Compound	Space group	Case	Functional	Remark	Result
interstitial Sb in amorphous SiO2	-	charge 0, mean over cells' lowest sites	PBEsol on r2SCAN geometries	not checked against measurements; a learned potential made the glass	insertion energy relative to bulk Sb 2.94 eV; solution energy (atomic Sb reference) -0.16 eV
Ge–O bond cleavage in GeH(GeH3)2–OH (germanium cluster model) by HF in aqueous solution	-	3 further explicit waters, etchant at 1 mol/L, associative path	PBE0-D3(BJ)/SMD//B3LYP-D4	this method missed its lab check	ΔG‡(25 °C, largest rise from reactants or any earlier minimum) 64.8 kJ/mol; base-10 logarithm of the per-bond Eyring rate in s⁻¹ at 25 °C and an etchant concentration of 1 mol L⁻¹ 1.4
amorphous Al2O3 with 7.2 OH per 100 Å² of surface	-	reaction O-[C4H12NSi]* + Mo(NMe2)4 → O-Mo(NMe2)3* + [C4H12NSi]NMe2 (Mo(NMe2)4 = tetrakis(dimethylamido)molybdenum) at a full inhibitor layer of bis(dimethylamino)dimethylsilane (bound by SiMe2(NMe2)2 + H* → SiC4H12N* + C2H7N; 1.8 per nm²), 1.11 nm² cell	HSE06-D3(BJ)//r2SCAN+rVV10	not checked against measurements; its electronic state is in doubt; one patch of a glass that a learned potential made; the slab has a lower form	reaction energy to the adsorbed products, relative to the separated reactants 1.54 eV
defect of charge +2 consisting of holes self-trapped as a peroxide in an amorphous oxide of indium, gallium and zinc in the atomic ratio 3:2:1	-	on atoms within a few Å of an O site at the top of the valence band, originally bonded to Zn at 1.90 Å, Ga at 1.90 Å, Zn at 1.97 Å, In at 2.18 Å	HISS	a learned potential made the glass; not checked against measurements, and a related check on crystals missed; one site in one model	(2+/0) charge transition level below the CBM 1.99 eV; (2+/0) charge transition level above the VBM 1.33 eV
Ru at the Cu(001)/TiN(001) coincidence interface	-	one solute atom per 0.83 nm², matched at 13:9 surface cells, rotated by 33.7°, TiN strained by 1.5% and 1.5%	RPBE	the same calculation in r2SCAN missed its lab check; an idealized interface, with no sites tried inside the TiN	Rice-Wang change in work of separation per solute atom, solute on the TiN fracture surface (negative if embrittling) 2.60 eV
rutile SnO2	P42/mnm	N on O's site, charge +3, spin 1, about C1 symmetry, nucleus: Sn with 6 O at 1.98 to 2.31 Å, 2.99 Å from the atom with the most spin	r2SCAN on HSE06 geometries	this charge is never the stable one	local spin population from Voronoi analysis 0.013 electrons
reaction Co(iPr-amd)2(g) + Si2H6(g) → CoSi2(s) + 2 CH3CCH(g) + 4 CH3CN(g) + C2H4(g) + 8 H2(g)	-	iPr-amd: N,N'-diisopropylacetamidinate	optB88-vdW//rev-vdW-DF2	this method missed its lab check, putting depositions too far uphill	reaction energy without zero-point or thermal corrections 8.56 eV; reaction Gibbs energy at 200 °C with all gaseous species at partial pressures of 1 bar -2.17 eV; reaction Gibbs energy at 300 °C with all gaseous species at partial pressures of 1 bar -4.03 eV; reaction Gibbs energy at 400 °C with all gaseous species at partial pressures of 1 bar -5.90 eV
the gas-phase reaction BMeCl2 → BCl2 + Me	-	-	r2SCAN-D4//PBE0-D3(BJ)	not checked against measurements	BDE at 298 K 409.3 kJ/mol
bare Ge(100), with buckled dimers (p(2×2))	-	surface Ge atom (bonded to 3 Ge, and to O of the adsorbate; 0.6 Å below the adsorbate-free surface's top heavy atom) beside intact adsorbed acetylacetone (enol), coverage 0.78 per nm²	r2SCAN+rVV10	-	smallest bond length d(Ge–Ge) 2.44 Å; max. Ge-Ge bond distance 2.48 Å; Ge–O bond length to the adsorbate 1.87 Å
gaseous W(NH2)3⁺	-	triplet, cation of: triamidotungsten	B2GP-PLYP-D3(BJ)//ωB97X-D3(BJ)	a ground state's spin is unsure	singlet energy relative to the triplet (without ZPE) 0.10 eV
amorphous multicomponent oxide with In, Ga and Zn cations in a mole ratio of 2:1:1	-	36 In atoms, defect-free, quenched sample 4	r2SCAN with semicore states	such values missed their lab check, which had only other elements; a learned potential made the glass	mean absolute C_Q(¹¹⁵In) (all sites) 229 MHz; average magnitude of C_Q(¹¹⁵In) for the 16 In atoms bonded to 5 O 268 MHz; average magnitude of C_Q(¹¹⁵In) for the 20 In atoms bonded to 6 O 197 MHz
Si (elemental silicon)	-	Mg_Si center, net spin 3 μB at charge +1 and 2 μB at charge 0	HSE06	the spin is unsure; such barriers missed their lab check, and real ones can be far lower	Marcus barrier for electron capture in charge state +1 1.15 eV; Marcus barrier for hole capture in charge state 0 0.01 eV